transition-state theory on rev-vdW-DF2//r2SCAN+rVV10 (no better than guessing on published processes) gives the initial uptake of MoCl5 after the inhibitor aniline (100 Pa; a layer with a one-molecule gap in each cell wherever it stays) on bare Mo(110) versus β-Si3N4(0001) with 6.0 OH and 6.0 NH per nm² (precursor at 10 Pa) (remark: this method missed its lab check on sticking probabilities; first steps on ideal surfaces, not a film's selectivity; the slab has a lower form; this approach missed its lab check on selectivity; uptake on Mo(110) may be too high; uptake on hydroxylated Si3N4 may be too high) a log10 of the uptake rate on Mo(110) over that on hydroxylated Si3N4 at 250 °C of 6.5, a log10 of the uptake rate on Mo(110) over that on hydroxylated Si3N4 at 400 °C of 6.0 and a log10 of the uptake rate on Mo(110) over that on hydroxylated Si3N4 at 550 °C of 5.7.